compound	space group	functional	remark	formation energy referenced to the P4/mmm phases of TaMn$_2$Ga and VMn$_2$Ga [meV/atom]
TaVMn4Ga2	I4/mmm	r2SCAN meta-GGA	doubtful: the cell and its end members may not have kept one structure	6.167